## TaPt (P4/mmm, No. 123)
DFT (r2SCAN) results
mass density: 19.36 g cm⁻³
energy relative to the most stable decomposition products: -16 meV atom⁻¹
cohesive energy (E_coh): 7.51 eV per atom
density of states at the Fermi energy: 0.50 per eV per atom

## FeIrBr₆ (P3̄1c, No. 163)
r²SCAN+U+rVV10 results
mass density: 5.68 g cm⁻³
energy relative to the most stable decomposition products: -3 meV atom⁻¹

## Hf₄TaN₄ (I4/m, No. 87)
r²SCAN+rVV10 results
mass density: 14.14 g cm⁻³
energy relative to the most stable decomposition products: 75 meV atom⁻¹
cohesive energy (E_coh): 7.74 eV per atom
density of states at the Fermi energy: 0.27 per eV per atom

## pyrophyllite dehydroxylate (Al₂Si₄O₁₁)
r²SCAN+rVV10 results
mass density: 2.62 g cm⁻³
energy relative to the most stable decomposition products: 56 meV atom⁻¹
cohesive energy (E_coh): 6.52 eV per atom

## CdSnSbP (I2₁2₁2₁, No. 24)
DFT (r2SCAN) results
mass density: 5.32 g cm⁻³
cohesive energy (E_coh): 2.65 eV per atom

## La₂Ni₄AlSi₃ (P4̄m2, No. 115)
DFT (r2SCAN) results
mass density: 6.33 g cm⁻³
energy relative to the most stable decomposition products: 15 meV atom⁻¹
cohesive energy (E_coh): 5.14 eV per atom
density of states at the Fermi energy: 0.68 per eV per atom

## TbPd₂Cu₃ (P6/mmm, No. 191)
DFT (r2SCAN) results
mass density: 9.88 g cm⁻³
energy relative to the most stable decomposition products: 21 meV atom⁻¹
density of states at the Fermi energy: 0.28 per eV per atom

## CuZn₂(AsO₄)₂ (P1̄, No. 2)
r²SCAN+U results
mass density: 5.03 g cm⁻³
energy relative to the most stable decomposition products: -16 meV atom⁻¹
experimental value: density 5.1 g/cm³ (stranskiite, single crystal, from X-ray cell)

## GdZn₃N₃ (P6₃/mmc, No. 194)
DFT (r2SCAN) results
mass density: 7.49 g cm⁻³
energy relative to the most stable decomposition products: -42 meV atom⁻¹
cohesive energy (E_coh): 3.83 eV per atom

## MnRuP (Pnma, No. 62)
DFT (r2SCAN) results
mass density: 7.66 g cm⁻³
energy relative to the most stable decomposition products: -166 meV atom⁻¹
cohesive energy (E_coh): 4.98 eV per atom
density of states at the Fermi energy: 0.06 per eV per atom

## NaCl-type BaO
r²SCAN+rVV10 results
mass density: 6.06 g cm⁻³
energy relative to the most stable decomposition products: -513 meV atom⁻¹
cohesive energy (E_coh): 5.37 eV per atom
experimental value: density 5.992 g/cm³, cohesive energy 983 kJ/mol (298 K, standard enthalpy of atomisation)

## Ag₂FeI₄ (I4̄2m, No. 121)
DFT (r2SCAN) results
mass density: 4.95 g cm⁻³
energy relative to the most stable decomposition products: 27 meV atom⁻¹
cohesive energy (E_coh): 2.52 eV per atom